Computed values

- atomic Ru adsorbed on Ru(0001) precovered with 5.9 N per nm², 1.02 nm² cell: RPBE//rev-vdW-DF2 (remark: the same calculation in rev-vdW-DF2 missed its lab check on clean surfaces) formation energy (against Ru(s)) 1.56 eV, change in adsorption energy from the clean surface (positive if weaker) 0.33 eV